formula, symmetry, system, method, remark, result
InGaZnO4 (R3m) with Nb on 4% of the Ga sites (4.9×10²⁰ cm⁻³), -, "crystal with Ga and Zn in separate layers, periodic array of neutral dopants, at the undoped r2SCAN lattice, site symmetry m, no spin-orbit coupling", TASK on r2SCAN geometries, not checked against measurements; the Fermi level is uncertain, Fermi energy measured from the bottom of the conduction band 1.034 eV
RuH(PF3)* → Ru(PF3)* + H* on Al/Ru-terminated RuAl(110), -, -, r2SCAN+rVV10//rev-vdW-DF2, this method puts whole depositions too far uphill; a ligand is bound by another atom than usual; the slab's lower magnetic state isn't used, reaction energy at infinite separation of the adsorbed species 0.38 eV
aqueous cleavage of the Si-N bond of Si(OPO(OH)2)(OH)2-NHSiH3 (a cluster model of nitride in phosphoric acid) by HF with HCl, -, "3 further explicit waters, etchant at 1 mol/L, its parts already together, associative path", PBE0-D3(BJ)/SMD//B3LYP-D4, this method missed its lab check, G(reactant complex) − G(separated reactants) at 25 °C -26.5 kJ mol⁻¹; free energy of TS1 (Si–F formation with H transfer) relative to the isolated reactants at 25 °C -11.1 kJ mol⁻¹; ΔG of the adduct intermediate with respect to the separate reactants at 25 °C -59.3 kJ mol⁻¹; Gibbs free energy of TS2 (Si–N bond cleavage) relative to the separated reactants at 25 °C -37.0 kJ mol⁻¹; G(product complex) − G(separated reactants) at 25 °C -89.3 kJ mol⁻¹
O vacancy with added H and F near the interface of nitrided SiO2 on the polar faces of 4H-SiC, -, "0.9 Å into the amorphous SiO2 from interface 1, the Si face, (0001), of 4H-SiC against nitrided SiO2", r²SCAN, one site in one model; one charge is only metastable; the same calculation in HSE06 missed its lab check, Fermi level above the 4H-SiC VBM at which charge states +1 and 0 have equal formation energy -0.67 eV
hexagonal lanthanum sesquioxide, -, "Y–Y complex (Y_La–Y_La), charge +1, spin 1/2, about Cs symmetry, nucleus: Y with 7 O at 2.22 to 2.89 Å, part of the defect, 2.56 Å from the atom with the most spin, mean of 2 alike", HSE, the isotropic part lacks core polarization, smallest-magnitude principal component of A(⁸⁹Y) 8.89 MHz; yttrium-89 principal hyperfine coupling of intermediate magnitude 9.13 MHz; ⁸⁹Y principal hyperfine coupling constant (largest in magnitude) 10.0 MHz
wurtzite gallium mononitride, -, "Mg–Fe complex (Mg_Ga–Fe_Ga), charge 0, spin 2, about Cs symmetry, nucleus: Ga with 4 N at 1.91 to 1.98 Å, 3.21 Å from the atom with the most spin, mean of 2 alike", PBEsol on HSE06 geometries, -, Voronoi spin population of the atom 0.011 electrons
substitutional F at the O site in a-InGaZnO with In:Ga:Zn = 10:1:1, -, "at an O site originally bonded to In at 2.09 Å, In at 2.15 Å, In at 2.26 Å, In at 2.42 Å", r²SCAN, a learned potential made the glass; not checked against measurements; one site in one model, "Fermi level, counted upwards from the conduction band minimum, at which the ion takes two electrons and parts into a neutral O vacancy and a distant ion (charge +1) 0.91 eV"
"molybdenum (110) (clean starting surface, added sulfur coverage 10.7 nm⁻²)", -, "recoil ejection of S from the surface, kick along the outward normal to the S atom, which has 3 S-Mo bonds to the surface and is outermost, 0.84 nm² cell at 0 K, one trajectory after a recoil of 5.605 eV", r2SCAN molecular dynamics, -, "local moment μ_S (within atomic spheres, t = 9.38 fs) 0.00 μ_B; local moment μ_S (within atomic spheres, t = 21.23 fs) 0.00 μ_B; local moment μ_S (within atomic spheres, t = 37.96 fs) 0.66 μ_B; local moment μ_S (within atomic spheres, t = 57.39 fs) 0.89 μ_B; local moment μ_S (within atomic spheres, t = 87.11 fs) 1.04 μ_B"
otherwise hydrogen-terminated Si(110) surface, -, "band of the twist of GeH2 bonded to Ge and Si (one mode per cell) at the reacting site after the step Ge2H6(g) → Ge2H5* + H* (at two bonded surface atoms (bare Si and bare Si)), 1.3 nm² cell", r2SCAN+rVV10, the product may have lower forms, band position (harmonic approximation) 642 cm⁻¹; harmonic frequency with H replaced by D 465 cm⁻¹
"bare Nb(110) following oxygen adsorption, 26.1 × 10¹⁴ cm⁻² O added", -, "reaction 1/2 O2(g) → O(surface), 0.92 nm² cell", rev-vdW-DF2//r2SCAN+rVV10, "r2SCAN+rVV10 missed its lab check; a rebuilt layer, which a real surface needn't reach", mean reaction energy between zero coverage and this coverage -4.43 eV; mean energy of reaction for raising the coverage from 19.5 per nm² to this value -3.96 eV
rutile tin(IV) oxide, -, "W at the Sn position, charge +1, spin 1/2, about D2h symmetry, nucleus: O with 3 Sn at 2.05 to 2.06 Å, 4.98 Å from the atom with the most spin, mean of 4 alike", PBEsol on HSE06 geometries, sensitive to the k-mesh, e²qQ/h for ¹⁷O 6.51 MHz; Voronoi spin population of the atom 0.005 electrons
"the aqueous conversion of [Hf(C4H3O6)(H2O)5]⁺ (dodecahedral, singlet, ligand bound by 1 alcohol O and 2 carboxyl O, protonated at alcohol O) to [Hf(C4H4O6)(OH)(H2O)4]⁺ (pentagonal bipyramidal, singlet, ligand bound by 1 alcohol O and 1 carboxyl O, protonated at alcohol O and carboxyl O)", -, "balanced by liquid water; ligand, in any protonation state: L-tartrate", r2SCAN-D4/SMD//B3LYP-D4 with no outer waters, not checked against measurements, ΔG⦵ at 25 °C 4.5 kJ mol⁻¹
the gas-phase protolysis Si(OCH3)4 + CH3SH → Si(OCH3)3(SCH3) + CH3OH, -, -, ωB97X-D3(BJ), -, ΔS_rxn at 298 K and 1 bar 8.4 J/(mol K); zero-point energy difference (products minus reactants) 4.9 kJ mol⁻¹
dissociation of adsorbed N(CH3)2 into adsorbed CH3NCH2 and adsorbed H on Si-terminated MnP-type RhSi(011) (axes b < a < c) precovered with 12.6 Si atoms/nm², -, 1.58 nm² cell, RPBE//rev-vdW-DF2, not checked against measurements; the surface itself rearranges; the search may have missed a lower arrangement of the layer, reaction energy at infinite separation of the adsorbed species 0.01 eV
β-ZrF4(100), -, "reaction Zr(acnac)2* + 2 F* → Zr vacancy + ZrF2(acnac)2(g) (acnac = 4-iminopent-2-en-2-olate) at a top Zr atom (originally bonded to 6 F), 1.54 nm² cell", rev-vdW-DF2//r2SCAN+rVV10, not checked against measurements; a state may be metastable; crowded by its periodic images, energy cost of releasing the etch product from the surface into the gas phase 2.97 eV
a-InGaZnO (In:Ga:Zn = 5:1:6), -, "Zn atom (bonded to 4 O; 2.80 Å from the defect) at interstitial H (charge -1; as a hydroxyl; nearest metals Zn at 2.6 Å, In at 2.7 Å, Ga at 2.8 Å, Zn at 2.8 Å and In at 2.8 Å)", r²SCAN, "such values missed their lab check; a learned potential made the glass; it may ionize in a larger cell; metals trap two of the electrons, and in HSE06 such forms are almost never as stable as charge +1", ⁶⁷Zn C_Q 44.9 MHz; quadrupolar asymmetry parameter ηQ 0.53
4H-SiC, P63mc, "Zn on Si's site, on the hexagonal site of Si, net spin 2 μB at charge 0 and 1 μB at charge -1, in a metastable form at charge 0 and -1", HSE06 + one-dimensional multiphonon theory, "the spin is unsure; the carrier changes its orbital on the way; from an extrapolated curve; other routes probably dominate; such values missed their lab check badly, and real capture can be far faster", "hole trapping cross-section at 300 K, direct multiphonon mechanism, trap charge -1 before capture 4.3e-15 cm²; hole trapping cross-section at 150 K, direct multiphonon mechanism, trap charge -1 before capture 6.1e-15 cm²; hole trapping cross-section at 450 K, direct multiphonon mechanism, trap charge -1 before capture 4.4e-15 cm²; direct multiphonon hole capture coefficient at 300 K for the defect in charge state -1 3.9e-08 cm³/s; thermal activation energy of σp near 300 K, hole capture by the defect in charge state -1 0.00 eV"
single W atom adsorbed on a pseudomorphic Mo bilayer on Ru(0001), -, -, GGA-PBEsol, "the same calculation in r2SCAN+rVV10 missed its lab check on metal adatoms; the adatom is partly embedded, or the surface buckles under it; the added element's arrangement is assumed", adsorption energy relative to the free atom (negative = bound) -7.000 eV
bare Co(0001), -, "Cl atom (bonded to Hf, and to 3 Co of the surface; one of 2 alike) of intact adsorbed HfCp2Cl2, coverage 1.19 per nm²", r2SCAN ΔSCF on r2SCAN+rVV10 geometries, not checked against measurements, "core-level Cl 2p3/2 binding-energy shift (relative to Cl bonded to Hf in gaseous HfCp2Cl2, after adding the adsorbate-free surface's work function) 0.29 eV; initial-state part of the Cl 2p3/2 shift (relative to Cl bonded to Hf in gaseous HfCp2Cl2, after adding the adsorbate-free surface's work function) 2.90 eV; final-state (screening) part of the Cl 2p3/2 shift (relative to Cl bonded to Hf in gaseous HfCp2Cl2, after adding the adsorbate-free surface's work function) -2.61 eV"
the aqueous cleavage of the Si-N bond of Si(OH)2F-NHSiH3 (a cluster model of silicon nitride) by HF with HCl, -, "3 further explicit waters, etchant at 1 mol/L, its parts already together, associative path", LC-ωPBE-D3(BJ)/SMD//B3LYP-D4, this method missed its lab check; the change with temperature is unreliable; ωB97M-V's Si-N barriers are far below those from measured etch rates, log10(k_Eyring/s⁻¹) per bond at 80 °C with 1 mol/L pre-associated etchant 6.3
α-PbO2-type TiO2 with 1 Mg and 1 W both substituting for Ti per 16 formula units, -, "lowest arrangement found, stress-free", HSE06 on r2SCAN+rVV10 geometries, the same calculation in r2SCAN+rVV10 missed its lab check; these methods wrongly put other TiO2 phases below rutile; the α-PbO2-type cell's phonons weren't tested, energy difference ΔE relative to the rutile structure 7.5 meV per formula unit
monoclinic zirconium(IV) oxide, "P21/c, monoclinic", "N–C complex (N_O–C_O), charge +2, spin 1/2, on the O site with 3 Zr at a mean 2.09 Å and the O site with 3 Zr at a mean 2.09 Å, about C1 symmetry, nucleus: Zr with 6 O at 2.04 to 2.29 Å and 1 C at 2.41 Å, 2.41 Å from the atom with the most spin", HSE, "hardly checked against measurements for such a metal; the orbital term is left out, and may be large; the isotropic part lacks core polarization", ⁹¹Zr anisotropic hyperfine coupling constant b (A∥ = a + 2b) -5.08 MHz
sinoite (disilicon dinitride oxide), -, "Ni interstitial, in the lowest form on its migration path", r²SCAN, a rival form or path lies close; the supercell may bias an open shell's anisotropy; not checked against measurements, "P_min (q = +1, EF at VBM), lowest principal value of the elastic dipole tensor Pij (P > 0 for expansion) -5.6 eV; middle eigenvalue of the elastic dipole tensor, charge state +1, EF at the valence band maximum (positive for lattice expansion) -4.2 eV; largest principal value of the elastic dipole tensor in charge state +1 with the Fermi level at the VBM (positive for lattice expansion) -1.1 eV"
the aqueous cleavage of the Ge-N bond of GeF3-NHGe(OH)3 (a cluster model of the oxidised surface of a nitride of Ge) by H3PO4, -, "3 further explicit waters, etchant at 1 mol/L, associative path", ωB97M-V/C-PCM//B3LYP-D4, this method missed its lab check; the change with temperature is unreliable, log10(k_Eyring/s⁻¹) per bond at 80 °C with 1 mol/L etchant 3.3; log10(k_Eyring/s⁻¹) per bond at 160 °C with 1 mol/L etchant 5.0